{"formula": "YCI", "case": "2D sheet", "xc": "PBE", "unit cell dimension a [Å]": 3.906, "unit cell dimension b [Å]": 7.327, "thickness t measured between outermost atomic centres [Å]": 6.945}
{"formula": "ordered BaSi1.5Ge0.5", "sg": "Imm2, orthorhombic", "xc": "PBEsol", "N(E) within ~0.4 eV of E_F [states/eV per atom]": 0.331, "alloy formation enthalpy from the I41/amd parent compounds BaGe2 and BaSi2 [meV per atom]": 5.551}
{"formula": "ordered Ge0.4Si0.6", "sg": "C2/m, monoclinic", "case": "(001) surface plane, d_slab = 5.3 Å, hydrogen termination", "xc": "PBEsol", "electron affinity [eV]": 3.12}
{"formula": "Al2AsBi", "sg": "R3m", "case": "(11-20) surface, 8.6 Å film", "xc": "PBE", "⟨d_NN⟩ [Å]": 2.550, "slab thickness between the outermost nuclei [Å]": 7.603, "minimum atomic pair distance r_min [Å]": 2.469}
{"formula": "NbW4", "sg": "I4/mmm, tetragonal", "case": "(110) surface plane, 6.7-Å-thick slab", "xc": "PET-OMAD-S (machine-learned potential)", "surface energy per unit area [J m⁻²]": 3.28}
{"formula": "rutile-type IrO2", "case": "N substitutional on O (NO), 1 in every 16 substituted", "xc": "r2SCAN", "N(E) within ~0.4 eV of E_F [states/eV per atom]": 0.447}
{"formula": "ordered NiGe0.5Si0.5", "sg": "Pmc2_1, orthorhombic", "case": "(010) surface plane, 17.2-Å-thick slab", "xc": "r2SCAN", "N(E) within ~0.2 eV of E_F [states/eV per atom]": 0.416}
{"formula": "CSi4", "sg": "C2/m", "case": "neutral C-on-Si antisite (site 2 of 4), 30-atom cell, Si-rich", "xc": "r2SCAN", "ΔE_f [eV]": -1.18}
{"formula": "WSeTe", "sg": "P63mc", "case": "sheet, 1 layer", "xc": "rev-vdW-DF2", "⟨d_NN⟩ [Å]": 2.614, "thickness t measured between outermost atomic centres [Å]": 3.510, "unit cell dimension a [Å]": 3.415}
{"formula": "In4AlGaAs6", "sg": "Cm, monoclinic", "case": "(010) surface plane, 6.3-Å-thick slab", "xc": "PBE", "remark": "doubtful: it includes the strain energy of another functional's geometry", "surface energy per unit area [J m⁻²]": 0.54}
{"formula": "WMoSe4", "sg": "Pmmn", "case": "sheet, 2 layers", "xc": "PBE+D3(BJ)", "valence band maximum below the vacuum level [eV]": 4.99}
{"formula": "Sc2InAl3N6", "sg": "P3m1, trigonal", "xc": "MACE-MPA-0 (machine-learned potential)", "Voigt–Reuss–Hill shear modulus [GPa]": 26.12, "E_VRH [GPa]": 74.21, "elastic stiffness c11 [GPa]": 255.2, "elastic stiffness c12 [GPa]": 117.6, "elastic stiffness c13 [GPa]": 105.5, "elastic stiffness c33 [GPa]": 240.5}
{"formula": "NiAs-type VP", "xc": "PBE", "ΔH_f [eV/atom]": -0.85, "experiment": "formation enthalpy -255.2 kJ/mol (298 K, relative to red phosphorus)"}
{"formula": "WAsBr", "sg": "Pm, monoclinic", "case": "2D sheet, 2 ML", "xc": "PBE+D3(BJ)", "remark": "doubtful", "electron work function [eV]": 5.08}
{"formula": "β-Ga2O3", "sg": "C2/m", "case": "(100) surface, 11.9 Å film", "xc": "HSE06@PBE", "calculated E_g (direct) [eV]": 3.969, "experiment": "bulk Ga2O3 (β, C2/m): smallest direct gap 4.9 eV (ARPES)"}
{"formula": "MnS2", "sg": "Pa-3", "case": "neutral S vacancy, 24-atom cell", "xc": "PBEsol", "average nearest-neighbor outward relaxation at the defect site [Å]": 0.021, "maximum atomic displacement in the host lattice [Å]": 0.141}
{"formula": "baddeleyite-type HfO2", "case": "(010) surface plane, 10.3-Å-thick slab", "xc": "PBEsol", "surface energy per unit area [J m⁻²]": 2.73}
{"formula": "ordered Zr0.5Ti0.5H", "sg": "Pmmm, orthorhombic", "case": "Mn substitutional on Ti (MnTi), 1 in every 8 substituted", "xc": "PBE", "N(E) within ~0.4 eV of E_F [states/eV per atom]": 0.581, "DOS spin polarization near E_F [%]": -2.43, "total spin moment m_s of the cell [μB]": 3.171, "maximum local spin moment [μB]": 3.081}
{"formula": "ordered Sn0.2Ge0.8", "sg": "C2/m, monoclinic", "xc": "r2SCAN", "average distance between Ge and its 4 nearest neighbours [Å]": 2.517}
{"formula": "ordered Mg0.8Zn0.2O", "sg": "C2/m, monoclinic", "case": "neutral O vacancy (VO) (next to 5 Mg and 1 Zn), 30 atoms per supercell", "xc": "HSE06@PBE", "calculated largest eigenvalue gap in the neighborhood of the Fermi level [eV]": 3.920, "calculated energy of the lowest unoccupied state relative to the highest occupied state [eV]": 3.920}
{"formula": "PbSnS2", "case": "2D sheet", "xc": "HSE06@PBE", "remark": "doubtful", "electron affinity [eV]": 2.27}
{"formula": "InGaSeTe", "sg": "Cm, monoclinic", "case": "2D sheet, 3 ML", "xc": "PET-OMAD-S+D3(BJ) (machine-learned potential)", "cleaving energy [J m⁻²]": 0.80}
{"formula": "Cd5Zn2S7", "sg": "R3m", "case": "As substituting for S (site 2 of 7), 4.76% As", "xc": "PBEsol", "unit cell dimension a [Å]": 4.012, "unit cell dimension c [Å]": 70.11, "mean dopant–neighbour distance over the 4 closest atoms [Å]": 2.567, "ΔV/V (per-atom volumes) [%]": 0.470}
{"formula": "BiSbSe2Te", "case": "P substituting for Te in a sheet, 1 in 7", "xc": "r2SCAN", "unit cell dimension a [Å]": 4.166, "thickness t measured between outermost atomic centres [Å]": 7.359, "mean dopant–neighbour distance over the 6 closest atoms [Å]": 3.084, "change in the in-plane area per atom [%]": -1.039}